Simulation summary

compound; case; method; remark; O 1s binding energy shift in the initial-state approximation, relative to the O mean in the pristine film [eV]; initial-state O 1s core-level shift (CLS) from the same atom's binding energy in the pristine structure [eV]
amorphous In-Ga mixed oxide with a molar In-to-Ga ratio of 1:5; "O atom (bonded to 3 Ga; 3.32 Å from the defect) at interstitial H (charge +1; as a hydroxyl; nearest metals Ga at 2.4 Å, Ga at 2.5 Å, Ga at 2.6 Å, Ga at 2.8 Å and Ga at 3.1 Å)"; r2SCAN; "not checked against measurements; a learned potential made the glass; includes a lasting rearrangement of the glass; without the cell's charged background, about 0.2 eV higher per unit of positive charge; with the core hole its sign may differ"; 0.00; 0.02
amorphous In2O3; "O atom (bonded to 4 In; 3.36 Å from the defect) at an O vacancy (charge +2; the missing O was bonded to 4 In; nearest metals In at 2.4 Å, In at 2.4 Å, In at 2.4 Å, In at 2.5 Å and In at 3.1 Å)"; r2SCAN; "not checked against measurements; a learned potential made the glass; without the cell's charged background, about 0.2 eV higher per unit of positive charge; with the core hole its sign may differ"; 0.00; 0.01
amorphous 5:1:3 indium-gallium-zinc oxide; "O atom (bonded to 2 In and 1 Zn; to 2 In and 2 Zn without the defect; 2.73 Å from the defect) at an O vacancy holding one H (charge -1; as H on metal; the missing O was bonded to 1 In, 1 Ga and 1 Zn; nearest metals Zn at 1.5 Å, In at 2.1 Å, Ga at 2.5 Å, Zn at 3.3 Å and Zn at 3.4 Å)"; r2SCAN; "not checked against measurements; a learned potential made the glass; it may ionize in a larger cell; metals trap two of the electrons, and in HSE06 such forms are almost never as stable as charge +1; without the cell's charged background, about 0.2 eV higher per unit of positive charge; with the core hole its sign may differ"; -0.49; -0.36
amorphous In-Ga-Zn oxide (In:Ga:Zn = 4:1:1); "O atom (bonded to 4 In; 3.85 Å from the defect) at interstitial H (charge -1; as H on metal; nearest metals Ga at 1.6 Å, In at 2.8 Å, In at 3.1 Å, In at 3.3 Å and Ga at 3.3 Å)"; r2SCAN; "not checked against measurements; a learned potential made the glass; usually not the lowest form at this charge; without the cell's charged background, about 0.2 eV higher per unit of positive charge; with the core hole its sign may differ"; -0.25; 0.01
amorphous In-Zn mixed oxide with a molar In-to-Zn ratio of 1:1; "O atom (bonded to 1 In and 3 Zn; 3.43 Å from the defect) at interstitial H (charge +1; as a hydroxyl; nearest metals Zn at 2.5 Å, Zn at 2.5 Å, In at 2.6 Å, Zn at 2.9 Å and Zn at 2.9 Å)"; r2SCAN; "not checked against measurements; a learned potential made the glass; without the cell's charged background, about 0.2 eV higher per unit of positive charge; with the core hole its sign may differ"; -0.38; 0.03
amorphous In-Ga mixed oxide with a molar In-to-Ga ratio of 1:2; "O atom (bonded to 2 In and 2 Ga; 2.85 Å from the defect) at interstitial H (charge -1; as H on metal; nearest metals Ga at 1.7 Å, Ga at 1.9 Å, In at 3.3 Å, Ga at 3.4 Å and Ga at 3.4 Å)"; r2SCAN; "not checked against measurements; a learned potential made the glass; usually not the lowest form at this charge; without the cell's charged background, about 0.2 eV higher per unit of positive charge; with the core hole its sign may differ"; -0.18; -0.09
amorphous 2:1:3 indium-gallium-zinc oxide; "O atom (bonded to 3 In and 1 Ga; 2.73 Å from the defect) at an O vacancy holding one H (charge +1; as H on metal; the missing O was bonded to 2 In, 1 Ga and 1 Zn; nearest metals Ga at 1.7 Å, In at 2.2 Å, In at 2.5 Å, Zn at 2.5 Å and Ga at 3.2 Å)"; r2SCAN; "not checked against measurements; a learned potential made the glass; without the cell's charged background, about 0.2 eV higher per unit of positive charge; with the core hole its sign may differ"; 0.17; 0.23
amorphous In-Ga-Zn oxide (In:Ga:Zn = 1:3:6); "O atom (bonded to 1 Ga and 3 Zn; 3.62 Å from the defect) at an O vacancy (charge +2; the missing O was bonded to 1 Ga and 3 Zn; nearest metals Zn at 2.3 Å, Zn at 2.5 Å, Zn at 2.6 Å, Ga at 2.8 Å and Zn at 3.2 Å)"; r2SCAN; "not checked against measurements; a learned potential made the glass; includes a lasting rearrangement of the glass; without the cell's charged background, about 0.2 eV higher per unit of positive charge; with the core hole its sign may differ"; 0.14; 0.31
amorphous In-Zn mixed oxide with a molar In-to-Zn ratio of 2:1; "O atom (bonded to 3 In and 1 Zn; 3.96 Å from the defect) at two interstitial H from a split H2 (charge 0; as one H on metal and a hydroxyl; the metals nearest to either H are Zn at 1.6 Å, Zn at 2.4 Å, In at 2.5 Å, Zn at 2.6 Å and In at 2.7 Å)"; r2SCAN; "not checked against measurements; a learned potential made the glass; with the core hole its sign may differ"; -0.17; -0.05
amorphous In-Ga-Zn oxide (In:Ga:Zn = 1:4:1); "O atom (bonded to 3 Ga; 3.44 Å from the defect) at an O vacancy (charge 0; the missing O was bonded to 3 Ga; nearest metals Ga at 1.5 Å, Ga at 1.6 Å, Ga at 2.6 Å, Ga at 3.5 Å and Zn at 3.5 Å)"; r2SCAN; "not checked against measurements; a learned potential made the glass; with the core hole its sign may differ"; 0.42; 0.14
amorphous 5:1:6 indium-gallium-zinc oxide; "O atom (bonded to 2 In and 1 Zn; to 2 In and 2 Zn without the defect; 2.82 Å from the defect) at an O vacancy (charge +2; the missing O was bonded to 1 In and 2 Zn; nearest metals In at 2.2 Å, Zn at 2.7 Å, Zn at 2.8 Å, Zn at 2.8 Å and Zn at 3.0 Å)"; r2SCAN; "not checked against measurements; a learned potential made the glass; includes a lasting rearrangement of the glass; without the cell's charged background, about 0.2 eV higher per unit of positive charge; with the core hole its sign may differ"; -0.25; -0.05
amorphous 2:3:1 indium-gallium-zinc oxide; "O atom (bonded to 2 In and 1 Ga; to 3 In and 1 Ga without the defect; 2.51 Å from the defect) at interstitial H (charge -1; as a hydroxyl; nearest metals Ga at 2.4 Å, Ga at 2.5 Å, In at 2.6 Å, Ga at 2.7 Å and In at 2.9 Å)"; r2SCAN; "not checked against measurements; a learned potential made the glass; it may ionize in a larger cell; metals trap two of the electrons, and in HSE06 such forms are almost never as stable as charge +1; without the cell's charged background, about 0.2 eV higher per unit of positive charge; with the core hole its sign may differ"; -0.25; -0.18
amorphous 3:2:1 indium-gallium-zinc oxide; "O atom (bonded to 1 In and 2 Ga; 2.89 Å from the defect) at an O vacancy (charge +2; the missing O was bonded to 1 In and 2 Ga; nearest metals Ga at 1.7 Å, In at 2.4 Å, Ga at 2.9 Å, Ga at 3.0 Å and In at 3.4 Å)"; r2SCAN; "not checked against measurements; a learned potential made the glass; includes a lasting rearrangement of the glass; without the cell's charged background, about 0.2 eV higher per unit of positive charge; with the core hole its sign may differ"; 0.02; -0.24
amorphous 3:1:1 indium-gallium-zinc oxide; "O atom (bonded to 1 In, 1 Ga and 2 Zn; 3.97 Å from the defect) at an O vacancy holding one H (charge -1; as H on metal; the missing O was bonded to 2 In, 1 Ga and 1 Zn; nearest metals Zn at 2.0 Å, Ga at 2.1 Å, In at 2.3 Å, In at 2.5 Å and In at 3.2 Å)"; r2SCAN; "not checked against measurements; a learned potential made the glass; it may ionize in a larger cell; metals trap two of the electrons, and in HSE06 such forms are almost never as stable as charge +1; without the cell's charged background, about 0.2 eV higher per unit of positive charge; with the core hole its sign may differ"; -0.14; -0.19
amorphous In-Zn mixed oxide with a molar In-to-Zn ratio of 1:3; "O atom (of a hydroxyl; neighbours Zn at 2.03 Å (which has 5 O), Zn at 2.19 Å (3 O), Zn at 2.19 Å (5 O); H at 0.977 Å; 0.98 Å from the defect) at interstitial H (charge -1; as a hydroxyl; nearest metals Zn at 2.5 Å, Zn at 2.6 Å, Zn at 2.7 Å, Zn at 2.7 Å and Zn at 2.8 Å)"; r2SCAN; "not checked against measurements; a learned potential made the glass; it may ionize in a larger cell; metals trap two of the electrons, and in HSE06 such forms are almost never as stable as charge +1; includes a lasting rearrangement of the glass; without the cell's charged background, about 0.2 eV higher per unit of positive charge; with the core hole its sign may differ"; 0.43; 0.13
amorphous Ga-Zn mixed oxide with a molar Ga-to-Zn ratio of 2:1; "O atom (bonded to 2 Ga and 1 Zn; 2.72 Å from the defect) at an O vacancy holding one H (charge +1; as H on metal; the missing O was bonded to 2 Ga and 1 Zn; nearest metals Ga at 1.7 Å, Zn at 3.0 Å, Ga at 3.0 Å, Ga at 3.2 Å and Ga at 3.5 Å)"; r2SCAN; "not checked against measurements; a learned potential made the glass; includes a lasting rearrangement of the glass; without the cell's charged background, about 0.2 eV higher per unit of positive charge; with the core hole its sign may differ"; -0.37; -0.20
amorphous InGaZnO4 (cooled at 3 K/ps); "O atom (bonded to 1 In, 1 Ga and 1 Zn; to 1 In, 1 Ga and 2 Zn without the defect; 3.72 Å from the defect) at an O vacancy (charge +2; the missing O was bonded to 1 In, 1 Ga and 1 Zn; nearest metals In at 2.1 Å, Ga at 2.4 Å, Zn at 2.7 Å, Ga at 3.6 Å and Ga at 3.7 Å)"; r2SCAN; "not checked against measurements; a learned potential made the glass; includes a lasting rearrangement of the glass; without the cell's charged background, about 0.2 eV higher per unit of positive charge; with the core hole its sign may differ"; 0.23; 0.50
amorphous 1:1:4 indium-gallium-zinc oxide; "O atom (bonded to 4 Zn; 3.33 Å from the defect) at an O vacancy (charge 0; the missing O was bonded to 4 Zn; nearest metals Zn at 1.6 Å, Zn at 1.7 Å, Zn at 1.8 Å, Zn at 1.8 Å and Ga at 3.5 Å)"; r2SCAN; "not checked against measurements; a learned potential made the glass; with the core hole its sign may differ"; 0.01; -0.05
amorphous Ga-Zn mixed oxide with a molar Ga-to-Zn ratio of 5:1; "O atom (bonded to 1 Ga and 2 Zn; 3.06 Å from the defect) at an O vacancy holding one H (charge -1; as H on metal; the missing O was bonded to 3 Ga and 1 Zn; nearest metals Ga at 1.6 Å, Ga at 1.7 Å, Ga at 2.3 Å, Zn at 2.6 Å and Ga at 3.4 Å)"; r2SCAN; "not checked against measurements; a learned potential made the glass; metals trap two of the electrons; without the cell's charged background, about 0.2 eV higher per unit of positive charge; with the core hole its sign may differ"; -0.16; 0.23
amorphous In-Zn mixed oxide with a molar In-to-Zn ratio of 1:5; "O atom (bonded to 4 Zn; 3.15 Å from the defect) at an O vacancy (charge +2; the missing O was bonded to 4 Zn; nearest metals Zn at 2.1 Å, Zn at 2.4 Å, Zn at 2.5 Å, Zn at 3.1 Å and Zn at 3.2 Å)"; r2SCAN; "not checked against measurements; a learned potential made the glass; includes a lasting rearrangement of the glass; without the cell's charged background, about 0.2 eV higher per unit of positive charge; with the core hole its sign may differ"; -0.20; -0.15
amorphous 2:1:2 indium-gallium-zinc oxide; "O atom (bonded to 1 In, 1 Ga and 1 Zn; 2.82 Å from the defect) at interstitial H (charge +1; as a hydroxyl; nearest metals Zn at 2.4 Å, Zn at 2.4 Å, In at 2.5 Å, In at 2.6 Å and Ga at 2.7 Å)"; r2SCAN; "not checked against measurements; a learned potential made the glass; without the cell's charged background, about 0.2 eV higher per unit of positive charge; with the core hole its sign may differ"; -0.01; 0.38
amorphous Ga-Zn mixed oxide with a molar Ga-to-Zn ratio of 1:1; "O atom (bonded to 1 Ga and 3 Zn; 3.26 Å from the defect) at interstitial H (charge -1; as H on metal; nearest metals Zn at 1.7 Å, Zn at 1.7 Å, Ga at 2.6 Å, Ga at 3.0 Å and Zn at 3.4 Å)"; r2SCAN; "not checked against measurements; a learned potential made the glass; the structure isn't a minimum in HSE06; usually not the lowest form at this charge; without the cell's charged background, about 0.2 eV higher per unit of positive charge; with the core hole its sign may differ"; 0.10; 0.24
amorphous Ga-Zn oxide (Ga:Zn = 1:2); "O atom (bonded to 1 Ga and 3 Zn; 3.37 Å from the defect) at an O vacancy holding two H (charge +2; as one H on metal and a hydroxyl; the missing O was bonded to 2 Ga and 1 Zn; nearest metals Ga at 1.9 Å, Ga at 1.9 Å, Ga at 2.9 Å, Zn at 3.0 Å and Zn at 3.3 Å)"; r2SCAN; "not checked against measurements; a learned potential made the glass; without the cell's charged background, about 0.2 eV higher per unit of positive charge; with the core hole its sign may differ"; -0.73; -0.04
amorphous In-Zn oxide (In:Zn = 5:1); "O atom (bonded to 4 In; to 3 In without the defect; 3.90 Å from the defect) at an O vacancy (charge +2; the missing O was bonded to 3 In and 1 Zn; nearest metals Zn at 1.3 Å, In at 2.3 Å, In at 2.4 Å, In at 2.9 Å and Zn at 3.2 Å)"; r2SCAN; "not checked against measurements; a learned potential made the glass; includes a lasting rearrangement of the glass; without the cell's charged background, about 0.2 eV higher per unit of positive charge; with the core hole its sign may differ"; 0.26; 0.13